Computed values

[isotropic Eliashberg theory in PBEsol] AlIrLiSc (space group F-43m): superconducting temperature by isotropic Eliashberg theory = 0.4 K
[r²SCAN] Ac3AlS6 (space group Cmc2_1): net moment = 0.0 μB/atom